crystal & space group & case & theory & remark & result \\
\hline
CoNiSi4 & P4/nmm & - & DFT-LDA & - & lattice parameter along the a axis 3.755 Å; c 10.61 Å \\
TeSe & C2 & - & GGA-PBE & - & lattice parameter along the a axis 13.48 Å; cell length b 4.425 Å; c 7.853 Å \\
spinel Co$_{3}$O$_{4}$ & - & Fe atom occupying a Co lattice site (Fe$_\text{Co}$) (4-fold site), 1 out of 12 & GGA-PBE & - & lattice parameter along the a axis 8.127 Å; average of the 4 shortest interatomic distances from the doping site 1.942 Å; relative variation of the volume per atom 0.457 % \\
MnFeNi$_{6}$ & P4/mmm & - & GGA-PBEsol & - & lattice parameter along the a axis 3.498 Å; c 7.006 Å; crystallographic density D$_{x}$ 8.968 g/cm3; mean nearest-neighbour distance 2.461 Å; avg. distance from Fe to its 12 NNs 2.462 Å \\
WGeSi & C2/m & - & r²SCAN & - & lattice parameter along the a axis 8.627 Å; cell length b 3.267 Å; c 6.551 Å \\
ordered Mg$_{0.8}$Cd$_{0.2}$Se & R3m & - & GGA-PBE & - & lattice parameter along the a axis 4.269 Å; c 52.22 Å; crystallographic density D$_{x}$ 3.654 g/cm3; mean nearest-neighbour distance 2.602 Å; minimum atomic pair distance r$_{min}$ 2.593 Å \\
RuCo$_{6}$ & C2/m & Al atom occupying a Co lattice site (Al$_\text{Co}$) (next to 10 Co and 2 Ru), 16.7% Al doping & GGA-PBEsol & doubtful & lattice parameter along the a axis 7.886 Å; cell length b 3.547 Å; c 5.616 Å; average of the 12 shortest interatomic distances from the doping site 2.530 Å; relative variation of the volume per atom 3.111 % \\
KNbO$_{3}$ & Pm & Hf atom occupying a Nb lattice site (Hf$_\text{Nb}$), biaxial ε$_{∥}$ = +2.25% on (001), doping level 1/6 & DFT-LDA & - & lattice parameter along the a axis 3.929 Å; cell length b 4.036 Å; c 4.036 Å; average of the 6 shortest interatomic distances from the doping site 2.074 Å; relative variation of the volume per atom 1.042 % \\